When the Si_{Ga} defect in GaNaTe2 (space group No. 122) (1 out of 8) is calculated with r2SCAN, the unit-cell edge length a is 7.160 Å, the unit cell dimension c is 10.62 Å, the average bond length at the dopant site (4 nearest neighbors) is 2.660 Å and the relative variation of the volume per atom is 0.599 %.
When the Ti_{Ta} defect (site 2 of 2) in NbTaHfC3 (space group No. 99) (1 out of 8) is calculated with r2SCAN, the unit-cell edge length a is 3.199 Å, the unit cell dimension c is 13.54 Å, the average bond length at the dopant site (6 nearest neighbors) is 2.240 Å and the relative variation of the volume per atom is -0.262 %.
We ran r2SCAN on Cd3AsCl2Br (space group No. 6) and found that its unit-cell edge length a is 7.037 Å, its b is 4.490 Å and its unit cell dimension c is 7.412 Å.
We ran HSE06 on AlGeO3 (space group No. 162) and found that its unit-cell edge length a is 4.817 Å, its unit cell dimension c is 5.793 Å, its density is 4.211 g/cm³, its average nearest-neighbour interatomic distance is 1.802 Å and its separation of the closest pair of atoms is 1.779 Å.
When Au3V2 (space group No. 129) is calculated with PBEsol (remark: doubtful), the unit-cell edge length a is 3.296 Å, the unit cell dimension c is 14.34 Å, the density is 14.77 g/cm³, the average nearest-neighbour interatomic distance is 2.709 Å and the separation of the closest pair of atoms is 2.685 Å.
When the Ag_{Au} defect (next to 4 Al and 9 Au) in Al5Au7 (space group No. 12) (1 out of 21) is calculated with r2SCAN, the unit-cell edge length a is 13.44 Å, the b is 3.299 Å, the unit cell dimension c is 10.56 Å, the average bond length at the dopant site (13 nearest neighbors) is 2.942 Å and the relative variation of the volume per atom is -0.090 %.
We ran PBEsol on the Y_{La} defect (4-fold site) in SnRu2La5 (space group No. 69) (1 out of 20) and found that its unit-cell edge length a is 11.17 Å, its b is 11.19 Å, its unit cell dimension c is 13.95 Å, its average bond length at the dopant site (4 nearest neighbors) is 3.039 Å and its relative variation of the volume per atom is -0.346 %.
When Ni2CoRuSi8 (space group No. 139) is calculated with r2SCAN, the unit-cell edge length a is 5.429 Å and the unit cell dimension c is 10.82 Å.